First-principles data

Heusler TiFe$_2$Sn (-0.5% biaxial strain in the (001) plane) was studied in PET-OMAD-S (machine-learned potential), where its lowest zone-centre optic mode frequency (negative when imaginary) equals 228.8 1/cm.

Within GGA-PBEsol, Mg$_2$Pb (space group #225) (-1.5% uniaxial strain along [001]) is found to have a lowest zone-centre optic mode frequency (negative when imaginary) of 173.9 1/cm.

Cs$_2$MoNaF$_6$ (space group #225) (+1.2% biaxial strain in the (111) plane) was studied in GGA-PBE, where its lowest zone-centre optic mode frequency (negative when imaginary) equals 64.55 1/cm.

An ultrathin sheet of Hf$_3$TiS$_8$ (-1% biaxial strain in its plane) was studied in GGA-PBEsol, where its lowest zone-centre optic mode frequency (negative when imaginary) equals -57.73 1/cm.

TaVN2 (space group P-6m2) (+2% biaxial strain in the (0001) plane, other dimensions held) was studied in PET-OMAD-S (machine-learned potential), where its lowest zone-centre optic mode frequency (negative when imaginary) equals 200.4 1/cm.

MoCrAlC (space group #186) was studied in MACE-MPA-0 (machine-learned potential), where its lowest zone-centre optic mode frequency (negative when imaginary) equals 75.36 1/cm.

BAs (space group #194) (+3% biaxial strain in the (0001) plane, other dimensions held) was studied in GFN1-xTB (tight binding), where its lowest zone-centre optic mode frequency (negative when imaginary) equals -164.4 1/cm.

Within MACE-MPA-0 (machine-learned potential), Lu$_2$InGaO$_6$ (space group #164) is found to have a lowest zone-centre optic mode frequency (negative when imaginary) of -142.7 1/cm.

Within GGA-PBEsol, Pb2SeTe (space group P3m1) is found to have a lowest zone-centre optic mode frequency (negative when imaginary) of 28.33 1/cm.

Within PET-OMAD-S (machine-learned potential), InYSc$_2$N$_4$ (space group #25) is found to have a lowest zone-centre optic mode frequency (negative when imaginary) of 82.36 1/cm.

anti-CdCl2-type Cs2O (space group R-3m) (-3.6% biaxial strain in the (0001) plane) was studied in GGA-PBEsol, where its lowest zone-centre optic mode frequency (negative when imaginary) equals 51.39 1/cm, its average ε$_∞$ equals 4.838 and its direction-averaged n(0) equals 2.199.

Within MACE-MPA-0 (machine-learned potential), In$_3$Li$_5$O$_4$ (space group #12) (remark: doubtful: it relaxed to a cell whose proportions differ from the given one's by over 8%) is found to have a lowest zone-centre optic mode frequency (negative when imaginary) of -178.9 1/cm.

Within MACE-MPA-0 (machine-learned potential), TiMoN$_2$ (space group #164) (at 10 GPa) is found to have a lowest zone-centre optic mode frequency (negative when imaginary) of 184.3 1/cm.

Within PET-OMat-S (machine-learned potential), NiCu2Li (space group P4/mmm) (on the lattice of NiCu2Zn) is found to have a lowest zone-centre optic mode frequency (negative when imaginary) of 143.9 1/cm.

Within PET-OMat-S (machine-learned potential), PbZn4Se5 (space group I4/mmm) is found to have a lowest zone-centre optic mode frequency (negative when imaginary) of -107.0 1/cm.

Li3VO4 (space group Pmn21) (+0.75% biaxial strain in the (001) plane) was studied in GGA-PBEsol, where its lowest zone-centre optic mode frequency (negative when imaginary) equals 142.2 1/cm, its average ε$_∞$ equals 3.241 and its direction-averaged n(0) equals 1.800.

B2 CoAl (+1% biaxial strain in the (110) plane, other dimensions held) was studied in PET-MAD-S 1.6 (machine-learned potential), where its lowest zone-centre optic mode frequency (negative when imaginary) equals 335.3 1/cm.

NbC (space group #194) (on the lattice of NbN) was studied in GGA-PBE, where its lowest zone-centre optic mode frequency (negative when imaginary) equals 160.2 1/cm.

Sn$_5$C$_3$ (space group #215) was studied in PET-OMat-S (machine-learned potential), where its lowest zone-centre optic mode frequency (negative when imaginary) equals 69.07 1/cm.

SnZr$_2$WSe$_8$ (space group #156) was studied in GFN1-xTB (tight binding) (remark: doubtful: it relaxed to a cell whose proportions differ from the given one's by over 8%), where its lowest zone-centre optic mode frequency (negative when imaginary) equals -40.42 1/cm.

Within MEAM (force field), CaF2-type PtAl$_2$ (+2% biaxial strain in the (001) plane, other dimensions held) is found to have a lowest zone-centre optic mode frequency (negative when imaginary) of 322.9 1/cm.

Zn$_3$InAlO$_6$ (space group #160) (+2% uniaxial strain along [0001]) was studied in PET-MAD-S 1.6 (machine-learned potential), where its lowest zone-centre optic mode frequency (negative when imaginary) equals 55.72 1/cm.

CuAlNBr (space group #24) was studied in PET-MAD-S 1.6 (machine-learned potential), where its lowest zone-centre optic mode frequency (negative when imaginary) equals 79.29 1/cm.

Within PET-MAD-S 1.6 (machine-learned potential), ZnGaAl (space group #99) (remark: doubtful: it relaxed to a cell whose proportions differ from the given one's by over 8%) is found to have a lowest zone-centre optic mode frequency (negative when imaginary) of 55.91 1/cm.

Zn$_2$TiGeO$_6$ (space group #146) was studied in MACE-MPA-0 (machine-learned potential), where its lowest zone-centre optic mode frequency (negative when imaginary) equals 105.8 1/cm.

InAl$_3$N$_4$ (space group #156) (at 15 GPa) was studied in GGA-PBEsol, where its lowest zone-centre optic mode frequency (negative when imaginary) equals 86.63 1/cm, its average ε$_∞$ equals 5.186 and its direction-averaged n(0) equals 2.277.

InAlP$_2$ (space group #115) (-3% uniaxial strain along [001]) was studied in GGA-PBEsol, where its lowest zone-centre optic mode frequency (negative when imaginary) equals 95.02 1/cm.

Within GGA-PBEsol, GeSi$_3$O$_8$ (space group #65) is found to have a lowest zone-centre optic mode frequency (negative when imaginary) of 194.6 1/cm.

AlB5As6 (space group P-62m) was studied in GFN1-xTB (tight binding), where its lowest zone-centre optic mode frequency (negative when imaginary) equals -270.8 1/cm.

Within r²SCAN, Hf$_3$ZrO$_8$ (space group #111) is found to have a lowest zone-centre optic mode frequency (negative when imaginary) of 65.20 1/cm, an average ε$_∞$ of 4.816, a direction-averaged n(0) of 2.195 and a birefringence (n$_e$ − n$_o$) of -0.115.

Pd$_6$Ge$_2$Si (space group #174) was studied in PET-MAD-S 1.6 (machine-learned potential), where its lowest zone-centre optic mode frequency (negative when imaginary) equals 47.43 1/cm.

Within PET-OMat-S (machine-learned potential), K$_3$LuI$_6$ (space group #225) is found to have a lowest zone-centre optic mode frequency (negative when imaginary) of -47.87 1/cm.